## orthorhombic Fe5GaSn2 (space group No. 65)
SevenNet-l3i5 (machine-learned potential) results
remark: doubtful: it relaxed to a cell whose proportions differ from the given one's by over 8%
alloy formation enthalpy from the Cmmm parent compounds Fe5Ga3 and Fe5Sn3: 1.735 meV atom⁻¹